{"compound": "Y2Ni4GaSn3", "space_group": "P-4m2, tetragonal", "method": "DFT (r2SCAN)", "σ_abs/V for a small spherical nanoparticle in water at λ = 400–700 nm [μm²/μm³]": 21, "σ_abs/V for a small spherical nanoparticle in water at λ = 700–1350 nm [μm²/μm³]": 7.6}
{"compound": "MgCdS2", "space_group": "P3m1", "method": "DFT (r2SCAN)", "remark": "elastically unstable", "second-order elastic constant C11 [GPa]": 53.4, "second-order elastic constant C12 [GPa]": 69.7, "second-order elastic constant C13 [GPa]": 34.7, "second-order elastic constant C33 [GPa]": 127, "second-order elastic constant C44 [GPa]": 6.6, "second-order elastic constant C14 [GPa]": -16.9}
{"compound": "SrIn6Sn2", "space_group": "P4/mmm, tetragonal", "method": "DFT (r2SCAN)", "CIELAB lightness": 90, "colour parameter a*": 0.00, "colour coordinate b*": 0.00, "C*ab": 0.00}
{"compound": "Ba8ZnSn2", "space_group": "C2/m, monoclinic", "method": "DFT (r2SCAN)", "DOS at EF [per eV per atom]": 0.37}
{"compound": "Co2VTe3", "space_group": "P21/m, monoclinic", "method": "r²SCAN+rVV10", "largest sphere-integrated spin magnetisation [μ_B]": 1.80}
{"compound": "Sr2AgAu3Sn4", "space_group": "P-4m2, tetragonal", "method": "DFT (r2SCAN)", "crystal density [g cm⁻³]": 8.90}
{"compound": "BaIr4In2Ge4", "space_group": "I-42m", "method": "DFT (r2SCAN)", "average atomic basin volume of barium from Bader analysis [Å3]": 23.4, "average atomic basin volume of iridium from Bader analysis [Å3]": 21.7, "average atomic basin volume of indium from Bader analysis [Å3]": 19.5, "average atomic basin volume of germanium from Bader analysis [Å3]": 16.7}
{"compound": "RbPbMoO5", "space_group": "C2/c", "method": "DFT (r2SCAN)", "σ_abs/V for a small spherical nanoparticle in water at λ = 400–700 nm [μm²/μm³]": 4.1, "σ_abs/V for a small spherical nanoparticle in water at λ = 700–1350 nm [μm²/μm³]": 18}
{"compound": "Y5TeSe5", "space_group": "C2/m", "method": "r²SCAN+rVV10", "DOS-weighted average of E − EF over occupied Se 4p states [eV]": -4.39}
{"compound": "V5Mo3", "space_group": "Cmmm, orthorhombic", "method": "DFT (r2SCAN)", "second-order elastic constant C44 [GPa]": 21.8, "second-order elastic constant C55 [GPa]": 57.6, "second-order elastic constant C66 [GPa]": 103}
{"compound": "Ba8NiAu2Zn", "space_group": "P2/m, monoclinic", "method": "DFT (r2SCAN)", "density of states at the Fermi level with spin-orbit coupling [per eV per atom]": 0.83}
{"compound": "La5CO4", "space_group": "Immm, orthorhombic", "method": "DFT (r2SCAN)", "reflectance at 450 nm [%]": 17, "reflectance at 550 nm [%]": 28, "reflectance at 633 nm [%]": 46, "reflectance at 650 nm [%]": 49}
{"compound": "K3RhO3", "space_group": "P-1, triclinic", "method": "DFT (r2SCAN)", "net magnetization [μB per atom]": 0.00}
{"compound": "Ag15In4Sn", "space_group": "P4/mmm, tetragonal", "method": "DFT (r2SCAN)", "average Ag Bader charge [e]": -0.13, "average In Bader charge [e]": 0.44, "average Sn Bader charge [e]": 0.25}
{"compound": "Sn3IrS8", "space_group": "R-3m, rhombohedral", "system": "recoil-free γ-ray resonance absorption by tin-119", "method": "r²SCAN+rVV10", "chemical isomer shift of tin relative to SnO2 or CaSnO3 [mm/s]": 1.34, "QS(Sn) [mm/s]": 0.51, "electric field gradient Vzz at Sn [×10²¹ V/m²]": -5.93, "Sn-site field-gradient asymmetry parameter": 0.48}
{"compound": "V6RuRh5", "space_group": "P2/m", "method": "DFT (r2SCAN)", "cell volume per atom [Å^3/atom]": 13.5}